Simulation summary

Task: estimate the DD-RSH-CAM (Thomas-Fermi range) result for amorphous Ga2O3 (remark: a learned potential made the glass; this method's gaps are too wide, to judge by measurements; larger cells give narrower gaps).
Answer: calculated band gap including tail states 5.63 eV